According to r2SCAN, a Ga atom (bonded to 4 O; 2.43 Å from the defect) at interstitial H (charge -1; as a hydroxyl; nearest metals Ga at 2.4 Å, Zn at 2.5 Å, Zn at 2.6 Å, In at 2.7 Å and In at 2.8 Å) in amorphous InGaZnO4 (cooled at 3 K/ps) (remark: such values missed their lab check; a learned potential made the glass; metals trap two of the electrons, and in HSE06 such forms are almost never as stable as charge +1; includes a lasting rearrangement of the glass) has a quadrupole coupling C_Q of ⁷¹Ga of -14.4 MHz and a field-gradient asymmetry η of 0.72.